{"formula": "ScAl4N5", "sg": "I-4m2", "xc": "DFT-PBEsol", "remark": "without LO-TO splitting", "maximum zone-center phonon frequency (no LO-TO splitting) [cm-1]": 812}
{"formula": "Y2B3C", "sg": "Imm2, no. 44", "xc": "DFT-r2SCAN", "mean density of states in a window of roughly ±0.4 eV centred on EF [states/eV per atom]": 0.218, "highest phonon frequency at q = 0 for the cell used in the calculation [cm-1]": 779.1}
{"formula": "beta-ZrSi", "sg": "Cmcm", "xc": "SOGGA", "mean density of states in a window of roughly ±0.2 eV centred on EF [states/eV per atom]": 0.280, "average Fermi velocity [10⁵ m/s]": 5.033}
{"formula": "Ba2CaF6", "sg": "Immm", "xc": "DFT-r2SCAN", "average electron effective mass [m_0]": 0.53}
{"formula": "GaAlAs2", "sg": "Pmm2, no. 25", "case": "on the lattice of GaAlP2", "xc": "DD-r2SCANH", "theoretical lowest direct bandgap [eV]": 2.011}
{"formula": "In2PAs", "sg": "P3m1, no. 156", "case": "+1.2% biaxial strain in the (0001) plane", "xc": "SevenNet-0 (machine-learned potential)", "strain energy per atom [meV per atom]": 2.216, "mean in-plane stress σ∥ (positive = tensile) [GPa]": 1.015}
{"formula": "In2ZrCl6", "sg": "P-3m1, no. 164", "xc": "DFT-HSE06", "theoretical lowest direct bandgap [eV]": 3.824}
{"formula": "Mg2Zn3Se2Te3", "sg": "R3m, no. 160", "xc": "DFT-PBEsol", "cell volume per atom [Å³/atom]": 27}